Calculated properties

In2Ga2PSb3 (space group P3m1), neutral phosphorus antisite on the indium site (P_{In}) (next to 4 Sb), 32-atom cell, μ_i = μ_i(pure element) by OFR2 (remark: doubtful: it includes the strain energy of another functional's geometry) → energy of formation 1.54 eV
Nb4CoP (space group P4/mcc), phosphorus-site arsenic (As_{P}), sublattice concentration 1/4 by PBEsol → N(E) within ~0.4 eV of E_F 0.876 states/eV per atom
Nb2CrCo (space group P4/mmm) by HISS → mean atomic volume 14.2 Å3/atom
RuNi4Al5 (space group P4/mmm), Pb substituting for Al (site 3 of 3), 1 in 20 by optB88-vdW (remark: doubtful: it includes the strain energy of another functional's geometry) → substitution energy 2.99 eV